- titanium chromium carbide TiCrC (#160): r2SCAN density of electronic states g(E) within roughly 0.4 eV on either side of the Fermi level 0.822 states/eV per atom
- CSSc₄Se₂ (#119): LDA density of electronic states g(E) within roughly 0.4 eV on either side of the Fermi level 0.358 states/eV per atom
- AsNi₅Si (#123), P dopant on an As site (PAs), 1-in-4 replacement: HSE06 density of electronic states g(E) within roughly 0.4 eV on either side of the Fermi level 0.380 states/eV per atom
- hafnium niobium nitride Hf₄NbN₄ (#87): r2SCAN density of electronic states g(E) within roughly 0.4 eV on either side of the Fermi level 0.307 states/eV per atom
- YbPd₂ intermetallic (#227): r2SCAN-L density of electronic states g(E) within roughly 0.4 eV on either side of the Fermi level 0.493 states/eV per atom
- Hf₆MnSn₂ intermetallic (#189): r2SCAN density of electronic states g(E) within roughly 0.4 eV on either side of the Fermi level 0.808 states/eV per atom
- Bi₃SbY₄ (#13), neutral Sb-site vacancy (VSb), supercell size: 32 atoms: HISS (remark: doubtful: the average over energy may be far from the value at the Fermi level itself, and can even change the other way) density of electronic states g(E) within roughly 0.4 eV on either side of the Fermi level 0.147 states/eV per atom
- ruthenium boride Ru₂B₃ (#194), S dopant on a B site (SB) (6-fold site), 1-in-24 replacement: PBEsol density of electronic states g(E) within roughly 0.4 eV on either side of the Fermi level 0.299 states/eV per atom
- tantalum tungsten oxide TaWO₄ (#8), neutral W-on-Ta antisite defect (WTa), supercell size: 36 atoms: r2SCAN density of electronic states g(E) within roughly 0.4 eV on either side of the Fermi level 0.255 states/eV per atom
- Y4SiSeS2 (P2/m), N substituting for S (site 1 of 2), 25% N: r2SCAN density of electronic states g(E) within roughly 0.4 eV on either side of the Fermi level 0.294 states/eV per atom
- hafnium iridium boride Hf₃Ir₅B₂ (#127), Co dopant on an Ir site (CoIr) (4-fold site), 1-in-20 replacement: LDA density of electronic states g(E) within roughly 0.4 eV on either side of the Fermi level 0.342 states/eV per atom
- titanium tungsten aluminum carbide Ti₃WAl₂C₂ (#156), Ag dopant on a Ti site (AgTi) (site 2 of 3), 1-in-12 replacement: r2SCAN+SOC density of electronic states g(E) within roughly 0.4 eV on either side of the Fermi level 0.433 states/eV per atom